Computed values

HSE predicts that an oxygen–lanthanum divacancy (Va_O–Va_La) in rhombohedral LaAlO₃ (lowest formation energy configuration for each q) (remark: rough, as the host's stress is far from linear; one charge is only metastable; not checked against measurements) has a ∂(ε(0/-1) − E_VBM)/∂P of -2 meV/GPa and a d(EC − ET)/dp, 0/-1 level of -7 meV/GPa. HSE predicts that the vacancy–Al complex (Va_O–Al_Si) in α-quartz SiO₂ (P3₂21, #154) (lowest formation energy configuration for each q) (remark: energies and stresses disagree on it; its two charges lie on unlike sites or axes; not checked against measurements) has a ∂(ε(+1/-1) − E_VBM)/∂P of -4 meV/GPa and a d(EC − ET)/dp, +1/-1 level of 109 meV/GPa.